Task: estimate the PBEsol result for ScAlC in Cmcm.
Answer: phonon-limited resistivity along the most conductive direction at 300 K 11.31 μΩ cm, ρ_max/ρ_min over crystal directions 2.32, Ziman resistivity ρe-ph at T = 77 K 1.00 μΩ cm, phonon-limited TCR at 300 K 0.49 % per K, Drude relaxation time at 300 K 37.3 fs and ħω_p (PBEsol) 2.75 eV

Task: estimate the PBEsol result for ThTe in P63/mmc.
Answer: phonon-limited resistivity along the most conductive direction at 300 K 17.21 μΩ cm, ρ_max/ρ_min over crystal directions 2.25, Ziman resistivity ρe-ph at T = 77 K 4.46 μΩ cm, phonon-limited TCR at 300 K 0.34 % per K, Drude relaxation time at 300 K 18.8 fs and ħω_p (PBEsol) 3.51 eV